DFT results

When a surface Ti atom (bonded to 5 N, and to C of the adsorbate; 0.1 Å above the adsorbate-free surface's top heavy atom) beside the adsorbed product of the step AlEt3 → AlEt2* + Et* on bare TiN(100) (coverage 0.86 per nm²) is calculated with r2SCAN+rVV10 (remark: the product may have lower forms), the minimum Ti–N bond length is 2.11 Å, the longest Ti-N bond distance is 2.27 Å and the length of the Ti-C bond to the adsorbed species is 2.17 Å.